DFT results

1. chalcopyrite ZnSnP2 (space group I-42d), (110) surface, 6.0 Å film: GGA-PBEsol surface energy σ 0.8 J/m^2
2. GeSb₂Te₄ (101̄1) surface (space group R3̄m, rhombohedral), 11.0 Å thick layer: GGA-PBEsol surface energy σ 0.3 J/m^2
3. Mg₂PCl (space group R3m, rhombohedral), S_{Cl}, (0001) biaxial strain ε_∥ = +1.2% (ordered-cell indexing), 1 of 7 sublattice sites: GGA-PBE ΔE_sub 0.2 eV
4. HfSnGe₃SiN₈ (space group Pm, monoclinic): AM05 E_f -0.4 eV/atom
5. Cd₂Zn₂Sn₃GeO₁₂ (space group R3, rhombohedral): GGA-PBEsol average electron effective mass 0.18 mₑ
6. Mn₄Cu (101̄1) surface (space group R3̄m, rhombohedral), 8.5 Å thick layer: r²SCAN (remark: doubtful) D(E) averaged from about 0.2 eV below to about 0.2 eV above E_F 1.175 states/eV per atom
7. Nb2GaC MAX phase (space group P63/mmc), B substituting for C, 1 in 8: WC (remark: doubtful: it includes the strain energy of another functional's geometry) ΔE_sub 0.3 eV
8. BiSbSe₂S (space group R3m, rhombohedral): r²SCAN+D3(BJ) (remark: doubtful: it includes the strain energy of another functional's geometry) E_f -0.3 eV/atom